DFT results

## HZO (HfZrO4) (space group Pc, no. 7), gallium substitutional on hafnium (Ga_Hf), net spin 1 μB at charge -2 and 0 μB at charge -3
r2SCAN meta-GGA results
remark: one charge is never the lowest (negative U); the same atoms are lower as another defect; the host also self-traps holes; such barriers missed their lab check, and real ones can be far lower
classical barrier for hole capture at charge state -3 (configuration-coordinate diagram): 1.80 eV

## a-InGaZnO (In:Ga:Zn = 2:2:1), O atom (bonded to 2 In and 1 Ga; 3.60 Å from the defect) at interstitial H (charge +1; as a hydroxyl; nearest metals Zn at 2.3 Å, Zn at 2.5 Å, In at 2.7 Å, Ga at 2.9 Å and Ga at 3.0 Å)
LAK on r2SCAN geometries results
remark: such values missed their lab check; a learned potential made the glass; includes a lasting rearrangement of the glass
nuclear quadrupole coupling constant C_Q of ¹⁷O: 3.20 MHz